Calculated properties

Q: What does DFT-PBEsol give for rhombohedral Sn$_2$ScLiO$_6$ (No. 146)?
A: The average high-frequency dielectric constant is 4.497, the n$_∞$ (orientational average) is 2.121 and the double refraction (n$_e$ − n$_o$) is -0.041.

Q: What does DFT-HSE06 give for monoclinic ordered Rb$_{0.5}$K$_{0.5}$CdAs (No. 12)?
A: The average volume per atom is 32 Å³/atom.